According to r²SCAN, Ge substituting for Se in wurtzite MgSe (P63mc) (1 in 24) has a lattice constant a of 4.240 Å, a lattice constant c of 6.801 Å, a mean distance from the doped site to its 4 nearest neighbours of 2.689 Å and a change in volume per atom of 0.669 %.
At the r²SCAN level, C substituting for Sn (site 1 of 2) in Si2GeSn (R3m) (1 in 8) shows a lattice constant a of 4.016 Å, a lattice constant c of 39.38 Å, a mean distance from the doped site to its 4 nearest neighbours of 2.039 Å and a change in volume per atom of -5.535 %.
At the GGA-PBEsol level, CoPt2Ni2 (R3m) shows a lattice constant a of 2.638 Å, a lattice constant c of 31.46 Å, a density of 14.89 g/cm³, a mean distance to the nearest neighbour of 2.506 Å and a shortest distance between two atoms of 2.436 Å.
Experimentally, LaTe (Fm-3m) has a = 6.43 Å (NaCl structure, X-ray powder diffraction) and a density of 6.68 g/cm³ (cubic, theoretical density). According to r²SCAN, NaCl-type lanthanum monotelluride has a lattice constant a of 6.494 Å, a density of 6.463 g/cm³, a mean distance to the nearest neighbour of 3.247 Å and a mean distance from Te to its 6 nearest neighbours of 3.247 Å.
According to GGA-PBEsol, a Se atom occupying a S lattice site (SeS) (site 4 of 6) in a sheet of Sb$_3$AsS$_6$ (substituted fraction x = 1/18) has a lattice constant a of 3.749 Å, a lattice constant b of 9.937 Å, a height between the outermost atoms of 5.337 Å, a mean distance from the doped site to its nearest neighbour of 2.586 Å and a change in area per atom of 0.084 %.
According to r²SCAN, Hf4Zr3C7 (R3m) has a lattice constant a of 3.303 Å and a lattice constant c of 56.65 Å.
At the r²SCAN level, Mn substituting for Cu in Ti3Cu2O (P4132) (1 in 8) shows a lattice constant a of 6.723 Å, a mean distance from the doped site to its 12 nearest neighbours of 2.730 Å and a change in volume per atom of 1.499 %.
According to r²SCAN, a Sn atom occupying a Zn lattice site (SnZn) in Mg$_4$Au$_2$Zn (R-3m) (substituted fraction x = 1/7) has a lattice constant a of 4.591 Å, a lattice constant c of 22.09 Å, a mean distance from the doped site to its 14 nearest neighbours of 3.057 Å and a change in volume per atom of 1.215 %.
According to r²SCAN+rVV10, As substituting for Te (next to 1 In and 2 Sc) in ScInTe3 (Cc) (1 in 18) has a lattice constant a of 4.257 Å, a lattice constant b of 21.60 Å, a lattice constant c of 7.062 Å, a mean distance from the doped site to its 3 nearest neighbours of 2.623 Å and a change in volume per atom of -1.658 %.
At the r²SCAN level, Ge substituting for Ga (12-fold site) in La3Ga3Al8 (Immm) (1 in 9) shows a lattice constant a of 4.475 Å, a lattice constant b of 10.22 Å, a lattice constant c of 12.89 Å, a mean distance from the doped site to its 12 nearest neighbours of 3.125 Å and a change in volume per atom of 0.094 %.
According to r²SCAN, a Ti atom occupying a vanadium lattice site (Ti$_{V}$) in VMnCoSi (F-43m) (substituted fraction x = 1/8) (remark: doubtful) has a lattice constant a of 5.629 Å, a mean distance from the doped site to its 8 nearest neighbours of 2.459 Å and a change in volume per atom of 0.284 %.
According to r²SCAN, HfTa$_4$VC$_4$ (P2/m) has a lattice constant a of 5.422 Å, a lattice constant b of 3.134 Å and a lattice constant c of 7.632 Å.
At the GGA-PBEsol level, In$_3$Al$_4$P$_4$Sb$_3$ (R3m) shows a lattice constant a of 4.153 Å and a lattice constant c of 72.70 Å.
According to r²SCAN, Ca$_2$PdAl$_3$ (R-3m) has a lattice constant a of 5.552 Å and a lattice constant c of 13.55 Å.
According to r²SCAN, Ba8Pt2Pd3 (C2/m) has a lattice constant a of 15.84 Å, a lattice constant b of 9.191 Å and a lattice constant c of 7.932 Å.
According to r²SCAN, a Zr atom occupying a Ta lattice site (ZrTa) (11-fold site) in Ta$_5$Cu$_4$Ge$_4$ (P-1) (substituted fraction x = 1/10) has a lattice constant a of 3.678 Å, a lattice constant b of 7.508 Å, a lattice constant c of 7.502 Å, a mean distance from the doped site to its 11 nearest neighbours of 2.886 Å and a change in volume per atom of 1.147 %.
According to r²SCAN+D3(BJ), Zr2TiSnTe8 (P2/m) has a lattice constant a of 6.564 Å, a lattice constant b of 8.068 Å and a lattice constant c of 6.934 Å.
At the GGA-PBEsol level, a sheet of In4S5Br (far pair) shows a lattice constant a of 7.938 Å, a lattice constant b of 13.08 Å, a height between the outermost atoms of 7.633 Å and a shortest distance between the two Br atoms of 5.865 Å.
At the r²SCAN level, La4SbSe2S (Imma) shows a lattice constant a of 8.715 Å, a lattice constant b of 8.762 Å and a lattice constant c of 12.36 Å.
According to r²SCAN, Sr$_2$Ir$_4$SnSb$_3$ (P-4m2) has a lattice constant a of 4.487 Å and a lattice constant c of 10.90 Å.
According to r²SCAN, Ni substituting for Cr in NaCrSe2 (P-3m1) (1 in 9) has a lattice constant a of 3.741 Å, a lattice constant c of 6.830 Å, a mean distance from the doped site to its 6 nearest neighbours of 2.531 Å and a change in volume per atom of -0.551 %.
According to r²SCAN, Mg$_3$Sc$_4$Ru (P4/mmm) has a lattice constant a of 3.250 Å, a lattice constant c of 16.51 Å, a density of 3.369 g/cm³, a mean distance to the nearest neighbour of 3.019 Å and a shortest distance between two atoms of 2.752 Å.
According to r²SCAN, a Zn atom occupying an Al lattice site (ZnAl) (site 1 of 2) in YScAlN$_3$ (P3m1) (substituted fraction x = 1/8) has a lattice constant a of 3.201 Å, a lattice constant c of 15.54 Å, a mean distance from the doped site to its 6 nearest neighbours of 2.254 Å and a change in volume per atom of 0.727 %.
According to r²SCAN, B substituting for Te (site 2 of 2) in ScTe (P63/mmc) (1 in 16) has a lattice constant a of 4.100 Å, a lattice constant c of 13.74 Å, a mean distance from the doped site to its 6 nearest neighbours of 2.491 Å and a change in volume per atom of -1.573 %.